Computed values

* Zn2RbBO3Br2 (R32, #155), Hg replacing Zn (Hg_Zn), 1 in every 8 substituted: PET-OMat-S+D3(BJ) (machine-learned potential) substitution energy E_sub 2.46 eV
* LaAgInGa (F-43m): MACE-MPA-0 (machine-learned potential) Voigt–Reuss–Hill shear modulus 13.53 GPa, Young's modulus (Voigt–Reuss–Hill average) 37.60 GPa, c11 79.88 GPa, c12 45.11 GPa, c44 11.43 GPa, Poisson's ratio νH in the Hill approximation 0.390
* Pd2AuTe6 (P-31m), neutral Te vacancy, 27-atom cell, from the pure elements: r2SCAN (remark: doubtful: the cells may differ in a second way, such as a distortion that only some of them made, so their differences needn't come from the stated change) E_form 0.74 eV
* Be2MgN2 (P-3m1, #164), (10-11) facet, 11.4 Å thick: r2SCAN+D3(BJ)-ATM E_vac − E_CBM 0.94 eV